Simulation summary

Within CCSD(T)//ωB97X-D3(BJ), the gas-phase dissociative ionization e⁻ + Fe(acac) → Fe⁺ + acac + 2 e⁻ (acac: acetylacetonato) (remark: not checked against measurements; a ground state's spin is unsure) is found to have a thermochemical reaction threshold ΔE(0 K) of 11.44 eV.
Within r²SCAN+rVV10, one Re atom on free-standing monolayer 1H-WSe2 with one Se vacancy in the upper face (where it lands from above, in a periodic sheet of 80 atoms) is found to have a HOMO energy relative to the vacuum level on the atom's side of -5.06 eV and a lowest unoccupied molecular orbital (LUMO) energy with respect to the vacuum on the atom's side of the sheet of -3.58 eV.
HF attack on cluster-modeled low-k organosilicate (Si(CH3)F2-OSiH3) in water with Si-O bond rupture (3 further explicit waters, etchant at 1 mol/L, associative path) was studied in LC-ωPBE-D3(BJ)/SMD//B3LYP-D4 (remark: this method missed its lab check), where its Gibbs free energy of the reactant complex relative to the separated reactants at 25 °C equals 34.7 kJ mol⁻¹, its free energy of TS1 with respect to the isolated reactants at 25 °C (Si–F formation with 2 H transfers) equals 54.3 kJ mol⁻¹, its Gibbs free energy of the first intermediate (adduct) relative to the separated reactants at 25 °C equals 44.3 kJ mol⁻¹, its ΔG‡(TS2, H transfer) measured from the separated reactants at 25 °C equals 52.4 kJ mol⁻¹, its ΔG of the second intermediate vs. separated reactants (adduct, 25 °C) equals 50.0 kJ mol⁻¹ and its G_rel of the 3rd TS (Si-O bond-breaking step, T = 25 °C, zero at isolated reactants) equals 54.0 kJ mol⁻¹.
Within RPBE on r²SCAN geometries, Mn diffusion via vacancies in Al1 Sc1 (Pm-3m, no. 221) (on Al's site, paired with a vacancy of Al) is found to have a magnetic moment of the manganese atom in the minimum-energy configuration of 3.01 μ_B.
Within PBEsol, the band of the Mo-C stretch of CH3 bonded to Mo and Si (mixed with the skeletal bend at Si bonded to three C and three Mo; symmetric Mo-Si stretch of Si bonded to three C and three Mo; one mode per cell) at the reacting site before the step Cl* + SiMe3* → SiMe3Cl (earlier: SiMe3Cl dissociates at its bond to Cl) on bare Mo(110) (1.1 nm² cell) (remark: not checked against measurements) is found to have an infrared intensity per cell for polarization perpendicular to the surface of 3.6 km/mol.
Within r²SCAN ΔSCF on HSE06 geometries, a Si atom (bonded to 1 F at 1.58 Å, 2 O at 1.64 to 1.66 Å and 1 N at 1.76 Å; bonded to the added F; 2.5 Å into the amorphous Si4O5N2 from the interface) at an O vacancy with added 2 F (charge 0; 1.5 Å into the amorphous Si4O5N2 from the interface) in a stack of Si4O5N2/Si(001) stack (remark: atoms' shifts narrowly missed their lab check; one small model of the interface; the frozen core made Si's shifts 12% too large in test molecules; includes this model's interface dipole) is found to have a BE(Si 2p) − mean BE(Si 2p inside defect-free Si) of 4.43 eV.
Within r2SCAN, (110) cleavage of titanium monosilicide (Pnma, no. 62) (FeB-type structure, axes b < c < a, cut between atomic planes 0.47 Å apart, with Ti outermost on both sides) (remark: not checked against measurements) is found to have an ideal work of separation to form two surfaces relaxed with (1×1) periodicity of 3.83 J/m2, a rigid W_sep (both faces together, unrelaxed) of 4.28 J/m2, a maximum traction under rigid separation of 30.6 GPa, an opening displacement at peak traction of 0.52 angstrom and a rigid W_sep per broken bond of 0.83 eV.
The vacancy–N complex (Vac(Ge)–N(Ge)) in diamond-cubic germanium (Fd-3m, no. 227) (at the measured lattice, charge -2, spin 1/2, about Cs symmetry, nucleus: Ge with 4 Ge at 2.45 to 2.49 Å, 4.33 Å from the atom with the most spin, mean of 2 alike) was studied in PBEsol on HSE06 geometries (remark: probably depends on the cell's size; sensitive to the k-mesh; the isotropic part lacks core polarization), where its isotropic hyperfine coupling A_iso of the ⁷³Ge nucleus equals -7.62 MHz and its b(⁷³Ge) (hyperfine tensor with A∥ = a + 2b) equals -1.75 MHz.
An Ag dopant on an Al site in Al1 C1 Ta2 (P63/mmc, no. 194) was studied in r2SCAN (remark: not checked against measurements), where its dissolution energy of Ag with elemental bulk Ag and Al as reference states equals 1.28 eV.
A surface W atom (bonded to H and 10 W, and to C of the adsorbate; level with the adsorbate-free surface's top heavy atom; one of 2 alike) beside intact adsorbed (2,4-dimethylpentadienyl)(ethylcyclopentadienyl)ruthenium on bare W(110) (coverage 0.88 per nm²) was studied in RPBE ΔSCF on r²SCAN+rVV10 geometries (remark: its lab check passed, but had no case like this; partly dissociated, with a bond stretched by over 18%), where its binding energy of the W 4f7/2 photoemission line (zero at the Fermi level, calibrated using one measured line) equals 31.28 eV and its W 4f7/2 CLS relative to the substrate component equals -0.11 eV.
Within RPBE//r²SCAN+rVV10, the reaction PbBr* + F* + HBr(g) → PbBr2* + HF(g) at a top Pb atom (originally bonded to 7 F) on (111) crystal plane of beta-phase PbF2, as a surface (1.35 nm² cell) (remark: not checked against measurements; may include a rearrangement of the surface) is found to have an energy change on ligand uptake of 0.23 eV.
Within r²SCAN+rVV10, a Si atom (bonded to 2 N and 2 C) of intact adsorbed SiMe2(NMe2)2 on pristine GaAs (110) facet (coverage 0.74 per nm²) is found to have a min. Si-N bond distance of 1.70 angstrom, a longest Si–N bond length of 1.85 angstrom, a min. Si-C bond distance of 1.86 angstrom, a longest Si–C bond length of 1.87 angstrom and a Δz above the uppermost heavy atom of the adsorbate-free surface of 3.2 angstrom.
the transition state of the gas-phase ligand exchange Ru(Me-amd)2(CO)2 + BCl3 → Ru(Me-amd)Cl(CO)2 + BCl2N(C(CH3)(NCH3))(CH3) (singlet path, step 2 of 2; Me-amd: N,N'-dimethylacetamidinate) was studied in ωB97X-D3(BJ), where its r(Ru–N) of the scissile bond equals 2.28 angstrom, its Mayer bond index of the Ru-N bond that the reaction cleaves equals 0.23, its r(B–Cl) of the scissile bond equals 3.86 angstrom, its Mayer bond index of the B-Cl bond that the reaction cleaves equals 0.00, its Ru–Cl separation for the bond created by the reaction equals 2.36 angstrom and its Mayer bond order for the ruthenium–chlorine bond established in the course of the reaction equals 0.92.
an isolated Ag adatom on Co(0001) under 1.5% biaxial compressive strain was studied in r²SCAN+rVV10 (remark: this method missed its lab check on metal adatoms), where its adatom adsorption energy, E_ads = E(slab+atom) − E(slab) − E(atom) equals -2.825 eV.
The etch step (*N)3Si(OH) + H2O(g) + H2O(g) → (*N)2Si(OH)2 + *NH + H2O(g) (H2O breaking the Si-N back bond, with a second H2O as the proton's relay) on a-Si3N4 with 4.3 NH2/nm² and 4.3 NH/nm² (at the Si that starts bonded to O at 1.65, N at 1.73, N at 1.78 and N at 1.79 Å, whose 1.78 Å bond breaks, 1.16 nm² cell) was studied in HSE06-D3(BJ)//r²SCAN+rVV10 (remark: not checked against measurements; one patch of a glass that a learned potential made; one site of one small amorphous model; the surface is metastable, as it has a lower form), where its total adsorption energy of the two co-adsorbed reactants (negative for exothermic adsorption) equals -1.43 eV and its net energy change from separated reactants to separated products at the best site located equals -1.60 eV.
Within scalar-relativistic r²SCAN, a single gas-phase pair of neutral Hf and Tl atoms (lowest electronic state found, relative to the separate atoms) (remark: not checked against measurements) is found to have an interaction energy at a separation of 1 Å of 325.6 eV and an interaction energy at a separation of 1.1 Å of 207.0 eV.
The band of the symmetric C-H stretch of CH3 bonded to Si (2 modes per cell) at the reacting site after the step O-H* + SiMe3(OMe) → O-SiMe2(OMe)* + CH4 on amorphous SiO2 with 4.1 OH per nm² (1.5 nm² cell) was studied in PBEsol (remark: such values missed their lab check in r2SCAN+rVV10; one small patch, and a learned potential made the glass; the product may have lower forms), where its harmonic vibrational frequency (intensity-weighted average) equals 2951 1/cm.
A surface Al atom (bonded to 3 O, and to C of the adsorbate; 0.1 Å below the adsorbate-free surface's top heavy atom) beside reacted ZnEt2 (split into C2H5Zn (on O) and C2H5 (on Al)) on Al2O3 (amorphous, bare surface) (coverage 0.90 per nm²) was studied in r²SCAN ΔSCF on r²SCAN+rVV10 geometries (remark: its lab check passed, but had no case like this; one small patch, and a learned potential made the glass; its calibration, in a metal, may not carry over; other products may be lower), where its Al 2p3/2 BE (vs. E_vac of the adsorbate-free surface, one-point calibration to experiment) equals 79.09 eV.
S migration by the interstitial mechanism in PtAl2 (Fm-3m) (at rest S takes a site of Pt and pushes that atom out, under 1 bar each of H2S and H2, as if the solution stayed dilute and no compound formed) was studied in r²SCAN + harmonic transition-state theory (remark: not checked against measurements; the lowest interstitial has a host atom off its site, which may take a high barrier to reach; in the undisturbed crystal it would dissolve less, bind to vacancies much more strongly and perhaps move faster; beyond the dilute limit, so only a formal value), where its log₁₀ of the permeability Φ (atoms m⁻¹ s⁻¹) at 100 °C equals -10.8, its log₁₀ of the permeability Φ (atoms m⁻¹ s⁻¹) at 400 °C equals 2.9 and its log₁₀ of the permeability Φ (atoms m⁻¹ s⁻¹) at 800 °C equals 9.4.
Within TASK, a germanium vacancy (V_Ge) in the vicinity of the Ge(001)-SiO2 interface (0.8 Å into the Ge from interface 1, at a site bonded to 2 Ge + 2 O) (remark: one site in one model; one charge is only metastable; includes a wider rearrangement of the stack; not converged with the cell's size; the same calculation in HSE06 missed its lab check) is found to have a thermodynamic charge-state transition energy (+1/0) from the top of the germanium valence band of -0.35 eV.
Within PBEsol, F migration by the interstitial mechanism in zinc-blende ZnSe (F-43m) (path: the lowest for long-range travel, charge -1) (remark: not checked against measurements) is found to have a migration energy barrier of 1.08 eV, a volume of migration, defined as +∂Em/∂p of -1.7 Å³, a biaxial strain sensitivity of the activation energy for migration, (001) plane, tension positive, signed minimum over orientations of -31 meV/%, a biaxial strain sensitivity of the activation energy for migration, (001) plane, tension positive, signed maximum over orientations of 24 meV/%, a minimum strain derivative of the migration barrier over orientations, uniaxial stress along [110] (tensile strain positive) of -54 meV/% and a largest (most positive) strain coefficient of the migration energy among orientations, under uniaxial tension along [110] of 23 meV/%.
Within DD-PBE0 on HSE06 geometries, the vacancy–Mn complex (Vac(N)–Mn(Ga)) in α-gallium nitride (charge +3, spin 2, about Cs symmetry, nucleus: Mn with 3 N at 1.88 to 1.91 Å, part of the defect and with the most spin) (remark: transition-metal guests' couplings missed their lab check; the orbital term is left out, and may be large) is found to have a ⁵⁵Mn isotropic hyperfine coupling constant of 69.0 MHz and a ⁵⁵Mn dipolar HFC constant (A∥ − A_iso)/2 of 18.7 MHz.
Within PBEsol, polar orthorhombic (Pca21) HfO2 with Sc on 6.25% of the cation sites and P on 6.25% of the cation sites (stress-free, one quasi-random Hf28Sc2P2O64 cell, uniform polarization reversal with oxygen crossing the cation planes, through Pbcm) (remark: the same calculation in r2SCAN+rVV10 missed its lab check; real films switch at far lower fields) is found to have an intrinsic Ec from the steepest slope of the path (forward) of 29.4 MV/cm and an intrinsic coercive field from the maximum slope of the switching path, backward of 41.3 MV/cm.
Within TASK on r²SCAN geometries, c-BN:O (F-43m) with O_N on 3.12% of N sites, 2.7×10²¹ cm⁻³ (periodic array of neutral dopants, at the undoped r2SCAN lattice, no spin-orbit coupling) (remark: the same calculation in HSE06 missed its lab check; the mass is rough, as the band is strongly mixed) is found to have an optical m* for n-type carriers of 0.432 mₑ and a bare plasma energy of 2.91 eV.
the third transition state in the aqueous cleavage of the Si-N bond of Si(NH2)3-NHBH2 (a cluster model of SiBN) by water (helped by H3PO4) (3 further explicit waters, etchant at 1 mol/L, associative path; at this point: H transfer) was studied in B3LYP-D4/C-PCM, where its r(Si–N_leaving) equals 1.752 angstrom and its magnitude of the imaginary vibrational frequency equals 878 1/cm.
Within r²SCAN on HSE06 geometries, N on O's site next to interstitial F in monoclinic ZrO2 (P21/c) (charge -1, spin 1/2, on the O site with 3 Zr at a mean 2.09 Å, about C1 symmetry) (remark: this charge is never the stable one) is found to have a total net spin on fluorine atoms of 0.08 electrons, a total net spin on nitrogen atoms of 0.79 electrons, a total net spin on oxygen atoms of 0.13 electrons and a total net spin on zirconium atoms of 0.00 electrons.
Within r2SCAN, the (30-31)[1-210] STGB in hcp Ti (remark: this method missed its lab check) is found to have a GB energy of 0.61 J/m2 and an area-normalized excess volume of 0.15 angstrom.
Within r2SCAN, an O atom (bonded to 2 In and 1 Zn; 3.86 Å from the defect) at interstitial H (charge +1; as a hydroxyl; nearest metals Zn at 2.2 Å, Zn at 2.4 Å, Zn at 2.4 Å, Zn at 2.5 Å and Zn at 3.2 Å) in amorphous 2:1:3 indium-gallium-zinc oxide (remark: not checked against measurements; a learned potential made the glass; includes a lasting rearrangement of the glass; without the cell's charged background, about 0.2 eV higher per unit of positive charge; with the core hole its sign may differ) is found to have an initial-state O 1s core-level shift (CLS) from the mean O binding energy in the defect-free film of 0.06 eV and an initial-state O 1s core-level binding energy shift relative to the same atom in the defect-free structure of 0.09 eV.
Within rev-vdW-DF2, the transition state for O diffusion into Pt(111) (the most weakly bound atom of an adsorbed layer of 10.6 O atoms/nm² (5 per cell), with the others left on the surface, between its most stable site on the surface and that up to 2.15 Å deep) (remark: the layer reconstructs the surface, and other reconstructions may be lower) is found to have a lower frequency of the two O modes orthogonal to the reaction coordinate in a rigid host of 340 1/cm and an O vib. freq. (fixed host, higher of 2 modes ⊥ to path) of 490 1/cm.
Sn-doped polar orthorhombic HfO2 (Pca2₁) with Sn on 6.25% of cation sites ((111) film at 0% biaxial strain, one quasi-random Hf30Sn2O64 cell, lowest unconstrained path found for polarization reversal in 32 formula units) was studied in r2SCAN (remark: not checked against measurements), where its energy barrier for polarization reversal equals 55.9 meV per formula unit.
Within LAK on r²SCAN geometries, a Zn atom (bonded to 4 O; 3.11 Å from the defect) at interstitial H (charge +1; as a hydroxyl; nearest metals Zn at 2.3 Å, Ga at 2.4 Å, Zn at 2.5 Å, Ga at 2.6 Å and Zn at 3.1 Å) in amorphous In-Ga-Zn oxide (In:Ga:Zn = 1:1:4) (remark: such values missed their lab check; a learned potential made the glass; includes a lasting rearrangement of the glass; the sign means little, as η is near 1) is found to have a ⁶⁷Zn NQCC (C_Q) of 6.5 MHz.
Within HSE06, the Y–La complex (Y(Hf)–La(Hf)) in o-hafnium oxide (Pca21, no. 29) (in its lowest form at each charge) (remark: the pair may not be bound; not checked against measurements) is found to have a change in defect formation energy at -1.5% volumetric strain under hydrostatic deformation, charge state -2, Fermi level at the VBM of 475 meV, a change in defect formation energy at +1.5% volumetric strain under hydrostatic deformation, charge state -2, Fermi level at the VBM of -451 meV, a formation energy at -2% (001) biaxial strain relative to the unstrained crystal, charge state -2, Fermi level at the valence band maximum of 778 meV, a formation energy at +2% (001) biaxial strain relative to the unstrained crystal, charge state -2, Fermi level at the valence band maximum of -761 meV, a strain-induced shift in formation energy for charge state q = -2 with EF at the valence band maximum, uniaxial stress along [100], ε = -1% of 78 meV and a strain-induced shift in formation energy for charge state q = -2 with EF at the valence band maximum, uniaxial stress along [100], ε = +1% of -74 meV.